Simulation summary

Formula; Case; Theory; Remark; Result
amorphous SiO2 surface with OH at an areal density of 4.1 nm⁻²; "surface O atom (bonded to Si, and to Hf of the adsorbate; 0.4 Å below the adsorbate-free surface's top heavy atom; one of 2 alike) beside the adsorbed product of the step (O)2Hf(NEtMe)2* + H2O → (O)2Hf(NEtMe)(OH)* + HNEtMe (earlier: Hf(NEtMe)4 binds at O-H and loses NEtMe as HNEtMe, then the grafted group loses NEtMe as HNEtMe to another O-H), θ = 0.69 nm⁻²"; HSE06 ΔSCF on r²SCAN+rVV10 geometries; "its lab check passed, but had no case like this; one small patch, and a learned potential made the glass; the surface is metastable, as it has a lower form; the product may have lower forms"; "O 1s BE (vs. E_vac of the adsorbate-free surface, one-point calibration to experiment) 536.99 eV; O 1s core-level shift with respect to the substrate line -1.18 eV"
amorphous HfO2 surface with OH at an areal density of 6.7 nm⁻²; "surface O atom (bonded to 2 Hf; accepting an H bond from N; 1.4 Å below the adsorbate-free surface's top heavy atom) beside reacted Sn(NMe2)4 (turned into C8H25N4Sn (with H from the slab, on Hf and O)), θ = 0.84 nm⁻²"; r²SCAN ΔSCF on r²SCAN+rVV10 geometries; "its lab check passed, but had no case like this; one small patch, and a learned potential made the glass; other products may be lower"; "O 1s BE (vs. E_vac of the adsorbate-free surface, one-point calibration to experiment) 534.20 eV; O 1s core-level shift with respect to the substrate line -0.15 eV; O 1s core-level shift excluding final-state screening, relative to the same line of the substrate -0.19 eV; core-hole screening contribution to the O 1s BE shift relative to the substrate signal 0.04 eV"
amorphous Al2O3 surface with OH at an areal density of 7.2 nm⁻²; "O atom (bonded to O and Al of the surface; accepting an H bond from O) of adsorbed atomic O, θ = 0.90 nm⁻²"; HSE06 ΔSCF on r²SCAN+rVV10 geometries; "one small patch, and a learned potential made the glass; the surface is metastable, as it has a lower form; at best metastable, as a reacted form is lower; a bond of the surface opens; less sure, as electrons probably drifted into a level that the hole pulls down"; "O 1s BE (vs. E_vac of the adsorbate-free surface, one-point calibration to experiment) 537.69 eV; O 1s core-level shift with respect to the substrate line 1.70 eV"